Simulation summary

compound; space group; system; theory; remark; energy relative to the I4̄3d phase [meV/atom]
beta-Si3N4; P63/m; started as P63/m; LDA; doubtful: it includes the strain energy of another functional's geometry; -77.16
spinel Sn3N4; Fd-3m; -; PBE; -; -122.2
β-Ge₃N₄; P6₃/m; -; PBE+D3(BJ); -; -32.82